Simulation summary

c-In2O3, F–N complex (F_O–N_O), charge +1, spin 1/2, about C1 symmetry, nucleus: In with 5 O at 2.09 to 2.21 Å and 1 N at 2.54 Å, 2.54 Å from the atom with the most spin by r²SCAN on HSE06 geometries (remark: the sign means little, as η is near 1) => ¹¹⁵In nuclear quadrupole coupling constant -115 MHz
InGaZnO4 (#10), vacancy on the In sublattice, Ga and Zn ordered in rows, charge -1, spin 1, on the In site with 6 O at a mean 2.19 Å, about C2h symmetry, nucleus: In with 6 O at 2.12 to 2.28 Å, 3.98 Å from the atom with the most spin, mean of 2 alike by r²SCAN on HSE06 geometries (remark: this charge is never the stable one) => ¹¹⁵In nuclear quadrupole coupling constant -129 MHz, spin-up minus spin-down electron count in the atom's Voronoi cell -0.001 electrons